Simulation summary

| crystal | system | method | remark | base-10 logarithm of the TiC(100)-to-SiO2 uptake rate ratio at 250 °C |
|---|---|---|---|---|
| clean TiC(100) vs. a-SiO2 with 4.1 OH/nm² | initial uptake of MoCl5 after the inhibitor (dimethylamino)trimethylsilane (100 Pa; a layer with a one-molecule gap in each cell wherever it stays), p_precursor = 10 Pa | transition-state theory on r2SCAN+rVV10 (no better than guessing on published processes) | this method missed its lab check on sticking probabilities; first steps on ideal surfaces, not a film's selectivity; one patch of a glass that a learned potential made; the slab has a lower form; this approach missed its lab check on selectivity | 6.2 |